{"compound": "PbMg3S4", "space_group": "No. 160", "system": "under 2 GPa pressure", "method": "PBE", "volume [Å³ per atom]": 25}
{"compound": "CuZr", "space_group": "No. 8", "system": "(100) plane strained biaxially by +2.4%", "method": "PBEsol", "volume [Å³ per atom]": 17}